Computed values

| Compound | Space group | System | Functional | Substitution energy [eV] |
|---|---|---|---|---|
| B11 TiAg | P4/nmm, #129 | Cd on the Ag site, 1 in 16 | vdW-DF2 | 0.12 |
| hexagonal-diamond germanium | P63/mmc, #194 | substitutional Au, 1 in 48 | r²SCAN | 1.22 |